Computed values

## orthorhombic NiPd₆Al (Cmmm, #65)
r2SCAN results
partial DOS of Ni 3d states at EF per eV and Ni atom: 0.67
partial DOS of Pd 4d states at EF per eV and Pd atom: 0.55
partial DOS of Al 3p states at EF per eV and Al atom: 0.18

## orthorhombic ScRhSb (Pnma, #62)
r2SCAN results
per-atom electron population of the occupied Sc(3d) states: 1.8
Sc 3d-band center vs. EF (occupied states): -2.17 eV
per-atom electron population of the occupied Rh(4d) states: 8.5
Rh 4d-band center vs. EF (occupied states): -2.69 eV
per-atom electron population of the occupied Sb(5s) states: 1.5
Sb 5s-band center vs. EF (occupied states): -10.50 eV

## Na2SrBe2F8 (R-3m)
r²SCAN + spin-orbit coupling results
spin splitting of the valence band: 0.00 meV
VB spin-splitting coefficient α: 0.00 eV Å
spin splitting ΔCB: 0.00 meV
CB spin-splitting coefficient α: 0.00 eV Å

## monoclinic NaRhP₂O₇ (P2₁, #4)
r²SCAN shifted to the HSE06 gap results
n(589 nm) at 50° from c: 1.77
n (E ∥ b, λ = 589 nm): 1.84
refractive index at 589 nm for light polarized at 33° to a: 1.86

## tetragonal ScFeGe (P4/nmm, #129)
r2SCAN results
plasma frequency ωp: 2.23 eV
rms band velocity at the Fermi level: 2.41 ×10⁵ m/s
figure of merit ρ0λ: 26.1 ×10⁻¹⁶ Ω m²
minimum plasma energy ħω_p: 0.88 eV
highest plasma frequency ωp in any direction: 2.66 eV
resistivity scaling figure of merit ρλ for the best axis: 18.3 ×10⁻¹⁶ Ω m²

## La2Co2Rh3B4 (Fmmm)
r2SCAN results
per-atom electron population of the occupied La(5d) states: 2.1
La 5d-band center vs. EF (occupied states): -3.31 eV
per-atom electron population of the occupied La(4f) states: 0.2
La 4f-band center vs. EF (occupied states): -2.28 eV
per-atom electron population of the occupied Co(3d) states: 7.8
Co 3d-band center vs. EF (occupied states): -2.45 eV

## triclinic C₁₆H₂₀N₂O₂ (P1, #1)
r²SCAN+rVV10 results
minimum carbon–hydrogen bond distance d_min: 1.08 Å
minimum carbon–oxygen bond distance d_min: 1.23 Å
minimum carbon–nitrogen bond distance d_min: 1.34 Å
shortest C–C distance: 1.39 Å

## orthorhombic In₂Bi (Immm, #71)
r²SCAN+rVV10 results
per-atom electron population of the occupied In(5s) states: 1.3
In 5s-band center vs. EF (occupied states): -4.96 eV
per-atom electron population of the occupied In(5p) states: 1.8
per-atom electron population of the occupied Bi(6s) states: 1.7
Bi 6s-band center vs. EF (occupied states): -10.77 eV
per-atom electron population of the occupied Bi(6p) states: 3.1

## orthorhombic RaPoI (Immm, #71)
r²SCAN+rVV10 results
ΔHf: -1.59 eV/atom

## tetragonal K₃PaF₈ (I4/mmm, #139)
r2SCAN results
minimum protactinium–fluorine bond distance d_min: 2.22 Å
minimum potassium–fluorine bond distance d_min: 2.69 Å

## orthorhombic Ti₃FeIr₂Ga₂Al (Amm2, #38)
r2SCAN results
Fermi-level density of states: 0.29 per eV per atom

## triclinic SrAg₂GeSeS₃ (P1, #1)
r²SCAN shifted to the HSE06 gap results
refractive index at 589 nm for light polarized at 47° to a: 2.51
refractive index at 589 nm in a direction 42° from the b axis: 2.73
n(589 nm) at 49° from c: 2.77

## triclinic Mn₃Cr₂Sb(PO₄)₆ (P1, #1)
r²SCAN+U results
largest local spin moment inside an integration sphere: 4.14 μ_B

## Al3O3N (R-3m)
GW (G₀W₀@r²SCAN) results
calculated lowest direct bandgap: 7.13 eV
QP renormalization factor Z_VBM: 0.81
quasi-particle pole strength at the conduction band bottom: 0.86

## orthorhombic Fr₂SnO₃ (Cmcm, #63)
r2SCAN results
minimum tin–oxygen bond distance d_min: 1.95 Å
minimum francium–oxygen bond distance d_min: 3.19 Å

## tetragonal Ca₂Ni₄AlSn₃ (P-4m2, #115)
r2SCAN results
partial DOS of Ca 3d states at EF per eV and Ca atom: 0.42
partial DOS of Ni 3d states at EF per eV and Ni atom: 0.63
partial DOS of Al 3p states at EF per eV and Al atom: 0.49
partial DOS of Sn 5s states at EF per eV and Sn atom: 0.041
partial DOS of Sn 5p states at EF per eV and Sn atom: 0.49